Calculated properties

When a (010) slab of monoclinic ZnMgO2 in C2/m (4.6 Å film) is calculated with DFT-LDA (remark: doubtful: it includes the strain energy of another functional's geometry), the surface energy σ is 2.26 J m⁻².

When a (110) slab of orthorhombic PtHfSi in Pnma (10.0 Å film) is calculated with MACE-MPA-0 (machine-learned potential), the surface energy σ is 2.00 J m⁻².